Computed values

Q: What does HSE06 give for an Au-on-Mg substitution in MgO (total magnetization (μB): 1 for q = +2, 2 for q = +1) (remark: the spin is unsure)?
A: The transition level ε(2+/1+) measured from the VBM is 1.37 eV and the transition level ε(2+/1+) measured down from the CBM is 5.17 eV.

Q: What does RPBE//r²SCAN+rVV10 give for the reaction 1/2 I2(g) → I(surface) on aluminum (100) surface, bare before adsorption, with 3.1 × 10¹⁴ I atoms/cm² adsorbed (surface area of 1.27 nm² per cell) (remark: r2SCAN+rVV10 missed its lab check; a rebuilt layer, which a real surface needn't reach)?
A: The ΔEr averaged over coverage from 0 to this value is -1.13 eV and the average reaction energy from 0.8 per nm² to this coverage is -1.18 eV.

Task: estimate the PBEsol result for the band of the Si-O stretch of OH bonded to Si (mixed with the bend of OH bonded to Si; motion of the slab's own bonds; 7 modes per cell) at the reacting site before the step O-SiMe3* + WF6 → O-WF5* + SiMe3F (earlier: SiMe3(NMe2) binds at O-H and loses NMe2 as HNMe2) on hydroxylated α-cristobalite SiO2(101) (single silanols, 4.9 OH/nm²) (in-plane cell area of 1.6 nm²) (remark: not checked against measurements).
Answer: out-of-plane IR intensity per cell 440 km/mol

Task: estimate the r²SCAN+rVV10 result for the band of the bend of OH bonded to two Hf (the lower in wavenumber of 2 such; 2 modes per cell) at the reacting site before the step O-H* + Si2Cl6 → O-Si(SiCl3)Cl2* + HCl (SiCl3 = trichlorosilyl) on hydroxylated (-111) surface of monoclinic HfO2 with 2.3 terminal OH/nm² and 2.3 bridging OH/nm² (in-plane cell area of 1.3 nm²) (remark: not checked against measurements).
Answer: out-of-plane IR intensity per cell 58 km/mol

Q: What does r²SCAN give for Zr diffusion via vacancies in Re (space group P63/mmc) (substituting for Re, as a complex with a vacant Re site) (remark: this method missed its lab check on differences between solutes)?
A: The Q with thermal equilibrium vacancies is 4.29 eV and the activation energy for diffusion with a frozen-in vacancy concentration is 1.03 eV.

Q: What does HSE06 give for an Y-on-Ti substitution in anatase TiO2 (total magnetization (μB): 1 for q = 0, 0 for q = -1) (remark: the same atoms are lower as another defect; such values missed their lab check)?
A: The ħΩ (charge 0, 0/-1 configuration coordinate) is 35 meV, the lattice relaxation energy in charge state -1, starting from the relaxed structure of charge state 0 is 1.56 eV, the electron–phonon coupling strength (Huang–Rhys factor) in charge state -1, from the geometry of charge state 0 is 37, the ħΩ (charge -1, 0/-1 configuration coordinate) is 38 meV and the photoluminescence linewidth at 0 K for recombination of a conduction-band electron with the defect in charge state 0 is 0.60 eV.

Task: estimate the r²SCAN+rVV10 result for an Ir-on-Al substitution in Al4Sb3As (space group P-43m) (ordered alloy).
Answer: minimum Ir–As interatomic distance in charge state +2 2.41 Å, Ir displacement from the ideal lattice site, charge state +2 0.11 Å, minimum Ir–As interatomic distance in charge state +1 2.42 Å and Ir displacement from the ideal lattice site, charge state +1 0.17 Å

Task: estimate the r²SCAN result for a vanadium-on-Al substitution in alpha-Al2O3 (space group R-3c) (charge state +2).
Answer: distance of the vanadium atom from its nominal lattice position 0.01 Å

Task: estimate the optB88-vdW on rev-vdW-DF2 geometries result for an ordered monolayer of the phosphonic acid C12H27O3P (R-PO(OH)2 → RPO3H* + ½ H2, R = dodecyl) on bare Ru(0001) (remark: this kind of calculation missed its lab check).
Answer: coverage Γ of lowest E per molecule (tested at 3.17, 3.97 and 4.54) 4.54 molecules/nm²

Q: What does r²SCAN ΔSCF give for an O atom (of a hydroxyl; neighbours Ga at 1.84 Å (which has 4 O), Ga at 1.95 Å (5 O); H at 0.977 Å; 0.98 Å from the defect) at interstitial H (charge +1; as a hydroxyl; nearest metals Ga at 2.4 Å, Ga at 2.4 Å, Ga at 2.8 Å, Zn at 2.9 Å and Ga at 3.0 Å) in amorphous Ga-Zn oxide (Ga:Zn = 5:1) (remark: a learned potential made the glass; without the cell's charged background, about 0.2 eV higher per unit of positive charge)?
A: The ΔBE(O 1s) relative to the O mean in the defect-free film is 1.91 eV.

Task: estimate the r²SCAN+rVV10 result for the band of the up-and-down vibration of H bonded to three Mo (mixed with the in-plane vibration of H bonded to three Mo; one mode per cell) at the reacting site after the step Me* → CH2* + H* (earlier: Me is adsorbed alone) on Mo(110) (clean) (in-plane cell area of 1.1 nm²) (remark: such values missed their lab check in r2SCAN+rVV10; the product may have lower forms).
Answer: harm. freq. 1225 cm^-1 and harmonic wavenumber after deuteration (H → D) 867 cm^-1

Q: What does RPBE//rev-vdW-DF2 give for the reaction Hf(CH3O)(MeCp)2(CH3)(NH)* → Hf(CH3O)(MeCp)2(CH3)* + NH* on Hf/N-terminated HfN(100) (remark: this method puts whole depositions too far uphill)?
A: The ΔEr (each adsorbed species calculated separately) is 0.65 eV.